First-principles data

Task: estimate the r²SCAN+rVV10 result for the reaction Hf(NEtMe)4 → C12H31HfN4* + H* (by C-H scission; Hf(NEtMe)4 = tetrakis(ethylmethylamido)hafnium) at a full inhibitor layer of acetylacetone (enol) (bound by Hacac → C5H7O2* + ½ H2; 2.5 per nm²), less one molecule per cell, on bare Ru(0001) (1.57 nm² cell) (remark: not checked against measurements; a product has no bond to the surface, and might desorb).
Answer: energy change of reaction from isolated reactants to adsorbed products -0.79 eV